We ran HSE06-D3(BJ)//r²SCAN+rVV10 on the etch step (*O)3SiF + HBr(g) → (*O)2SiBrF + *OH (HBr breaking the Si-O back bond) on a-SiO2 surface with OH coverage of 4.1 nm⁻² (at the Si that starts bonded to F at 1.58, O at 1.60, O at 1.61 and O at 1.63 Å, whose 1.63 Å bond breaks, 1.45 nm² cell) (remark: one patch of a glass that a learned potential made; one site of one small amorphous model; the reference surface relaxed to a lower form; the surface is metastable, as it has a lower form) and found that its computed thin-slab energy gap before the reaction step, taking surface states into account is 7.36 eV, its slab valence band maximum (VBM) including surface states, relative to vacuum, before reaction is -9.27 eV, its vacuum-aligned LUMO level of the starting slab is -1.91 eV, its computed electronic band gap of the thin slab in the transition structure, with surface states included is 6.34 eV and its computed HOMO–LUMO gap of the thin slab with the reaction products adsorbed, including surface states is 7.19 eV.

We ran DD-r²SCAN on C replacing O adjacent to La replacing Hf in monoclinic HfO2 [P21/c] (on the O site with 4 Hf neighbours at a mean 2.20 Å, net spin 0 μB at charge -1 and 1 μB at charge -2, in a metastable form at charge -1) (remark: a lower electronic state was found; such values missed their lab check) and found that its emission linewidth at 0 K for electron capture by the -1 charge state is 0.47 eV.